Calculated properties

We ran r2SCAN on r2SCAN+rVV10 geometries on a surface Ir atom (bonded to 9 Ir, and to C of the adsorbate; 0.1 Å above the adsorbate-free surface's top heavy atom) beside the adsorbed product of the step InMe3 → InMe2* + Me* on bare Ir(111) (coverage 0.98 per nm²) (remark: the product may have lower forms) and found that its Q_Bader of Ir (ground state) is 0.07 e and its net Bader charge of the core-ionized iridium atom, core-hole charge included is -0.11 e.